Simulation summary

harmonic phonons in HSE06 (as a correction to r²SCAN's) run on monoclinic Al2Si2O7 (space group C2/c, No. 15) finished: HSE06 rms displacement of O along one axis at 298 K = 0.077 Å, average O phonon frequency (HSE06) = 548 cm⁻¹
harmonic phonons in HSE06 (as a correction to r²SCAN's) run on orthorhombic gallium orthovanadate (space group Cmcm, No. 63) finished: HSE06 rms displacement of O along one axis at 298 K = 0.08 Å, average O phonon frequency (HSE06) = 471 cm⁻¹
harmonic phonons in HSE06 (as a correction to r²SCAN's, with PBEsol+U's Born charges) run on double perovskite barium manganese tungstate finished: HSE06 rms displacement of O along one axis at 298 K = 0.095 Å, average O phonon frequency (HSE06) = 393 cm⁻¹
harmonic phonons in HSE06 (as a correction to r²SCAN's, with PBEsol+U's Born charges) run on rock salt nickel monoxide finished: HSE06 rms displacement of O along one axis at 298 K = 0.068 Å, average O phonon frequency (HSE06) = 416 cm⁻¹
harmonic phonons in HSE06 (as a correction to r²SCAN's) run on phenakite-type dilithium molybdate finished: HSE06 rms displacement of O along one axis at 298 K = 0.119 Å, average O phonon frequency (HSE06) = 448 cm⁻¹
harmonic phonons in HSE06 (as a correction to r²SCAN's) run on monoclinic Lu2MoO6 (space group C2/c, No. 15) finished: HSE06 rms displacement of O along one axis at 298 K = 0.087 Å, average O phonon frequency (HSE06) = 448 cm⁻¹
harmonic phonons in HSE06 (as a correction to r²SCAN's) run on pseudowollastonite-type strontium metasilicate finished: HSE06 rms displacement of O along one axis at 298 K = 0.096 Å, average O phonon frequency (HSE06) = 479 cm⁻¹